{"formula": "Ag3HfTe4", "sg": "P-43m, no. 215", "xc": "r2SCAN meta-GGA", "bulk modulus B0 [GPa]": 15}
{"formula": "La4O4Se3", "sg": "Amm2, no. 38", "xc": "r²SCAN, averaged at 300 K, over all directions", "average hole effective mass [mₑ]": 0.39}
{"formula": "Gd3LuTa12O36", "sg": "Cm", "xc": "HSE06 hybrid DFT", "computed Eg^SOC [eV]": 4.86}
{"formula": "Ca4In6O13", "sg": "Iba2, no. 45", "xc": "HSE06 hybrid DFT", "average volume per atom [Å³/atom]": 14.0}
{"formula": "Zr4Al2S", "sg": "R-3m", "case": "(01-15) surface", "xc": "r2SCAN meta-GGA", "remark": "on (01−15), with the saddle 0.20 eV below the gas", "kinetic barrier to dissociative adsorption of H2 gas with the r2SCAN meta-GGA [eV]": 0}
{"formula": "Ca4YO(BO3)3", "sg": "Cm", "xc": "HSE06 hybrid DFT", "magnetization M [μB per atom]": 0.00}
{"formula": "Mg2Al2Se4S", "sg": "P3m1, no. 156", "xc": "HSE06 hybrid DFT", "computed band gap [eV]": 2.23}
{"formula": "moganite (SiO2)", "case": "vanadium-for-Si substitution", "xc": "the study of a defect (r²SCAN, along one configuration coordinate)", "FWHM of the defect emission band at 300 K [eV]": 0.86, "HR factor of the defect": 9.3}
{"formula": "Al2SiTe", "sg": "I-42d, no. 122", "xc": "an optimally tuned hybrid (PBE-based)", "tuned fraction of short-range exact exchange [%]": 23.6, "second central moment of the Wannier function used in the tuning procedure [Å²]": 3.99}
{"formula": "Ti5MoN6", "sg": "C2/m, no. 12", "xc": "RPBE", "ΔE_ads(CO) at the RPBE level [eV]": -1.243}
{"formula": "delta′-LiAl3", "sg": "Pm-3m, no. 221", "xc": "r2SCAN meta-GGA", "formation enthalpy [eV/atom]": -0.08}
{"formula": "Cu2MgSiTe3S", "sg": "Cm", "case": "(010) surface", "xc": "RPBE", "H adsorption energy (RPBE) [eV]": 0.60}